Computed values

Compound, Symmetry, System, Method, Calculated E_g^dir [eV]
Sr₂HfSiO₆, Fm-3m, "(110) surface, 8.2 Å thick film", r2SCAN, 1.624